Calculated properties

1. monoclinic Ni2MoSe5 (C2/m): r²SCAN+rVV10 density 6.77 g/cm³, energy above competing phases 97 meV/atom, cohesive energy 4.08 eV/atom, states at Fermi level 0.31 per eV per atom
2. tetragonal Mn5PtAs2 (I4/mcm): r²SCAN+rVV10 density 8.27 g/cm³, energy above competing phases 74 meV/atom, cohesive energy 4.09 eV/atom, states at Fermi level 0.35 per eV per atom
3. orthorhombic W4B (Pmmn): r2SCAN density 18.11 g/cm³, energy above competing phases 13 meV/atom, cohesive energy 7.76 eV/atom, states at Fermi level 0.35 per eV per atom
4. hexagonal FeCo3Ni2 (P-62m): r2SCAN density 8.98 g/cm³, energy above competing phases 76 meV/atom, cohesive energy 4.71 eV/atom, states at Fermi level 0.79 per eV per atom
5. BiNbSb2Te6 (P1): r²SCAN+rVV10 density 6.82 g/cm³, energy above competing phases 34 meV/atom, cohesive energy 3.25 eV/atom, states at Fermi level 0.08 per eV per atom
6. Sc(C2N3)(CN2) (Pmma): r²SCAN+rVV10 density 1.67 g/cm³, energy above competing phases 209 meV/atom, cohesive energy 6.05 eV/atom
7. triclinic Sb4B19O2N17Br5F (P1): r²SCAN+rVV10 density 3.39 g/cm³, energy above competing phases 25 meV/atom, cohesive energy 6.05 eV/atom
8. monoclinic InHf3N5 (Cm): r2SCAN density 10.10 g/cm³, energy above competing phases 69 meV/atom, cohesive energy 6.46 eV/atom
9. monoclinic RbSmGaH7 (P21/c): r2SCAN density 3.93 g/cm³, energy above competing phases 116 meV/atom
10. hexagonal Sc6Ir2B (P-62m): r2SCAN density 6.60 g/cm³, energy above competing phases 227 meV/atom, cohesive energy 5.50 eV/atom, states at Fermi level 0.74 per eV per atom
11. monoclinic In2SnO5 (Cc): r²SCAN+rVV10 density 6.94 g/cm³, energy above competing phases 52 meV/atom, cohesive energy 4.75 eV/atom
12. trigonal La3Ru7 (P321): r2SCAN density 9.35 g/cm³, energy above competing phases 61 meV/atom, cohesive energy 5.67 eV/atom, states at Fermi level 0.71 per eV per atom
13. monoclinic V2OS3 (C2/m): r²SCAN+rVV10 density 3.69 g/cm³, energy above competing phases 70 meV/atom, cohesive energy 5.06 eV/atom, states at Fermi level 0.17 per eV per atom
14. orthorhombic K3LiGe4 (Pnma): r2SCAN density 2.79 g/cm³, energy above competing phases 13 meV/atom, cohesive energy 2.77 eV/atom
15. triclinic copper manganite (P-1): r²SCAN+U density 5.19 g/cm³; vs experimental value: CuMn2O4 (Fd-3m): density = 5.01 g/cm³
16. monoclinic Pt2Se (Pm): r²SCAN+rVV10 density 14.30 g/cm³, energy above competing phases 78 meV/atom, cohesive energy 5.18 eV/atom, states at Fermi level 0.78 per eV per atom